{"compound": "hydroxylated α-cristobalite SiO2(101) (single silanols, 4.9 OH/nm²)", "system": "reaction O-SiHCl(OH)* + H2O → O-SiH(OH)2* + HCl (co-reactant's ligand exchange; following O-H* + SiHCl3 → O-SiHCl2* + HCl and then O-SiHCl2* + H2O → O-SiHCl(OH)* + HCl; the grafted Si is bonded to one O of the surface), periodic cell with a 1.63 nm² cross section", "method": "HSE06-D3(BJ)//r²SCAN+rVV10 with a CCSD(T) cluster correction", "remark": "not checked against measurements", "adsorption energy prior to reaction (negative values indicate binding) [eV]": -0.75, "reaction energy with reactants and products at infinite separation [eV]": -0.06, "ΔE (separated reactants → adsorbed products, before desorption) [eV]": -0.44, "volatile by-product desorption energy [eV]": 0.39}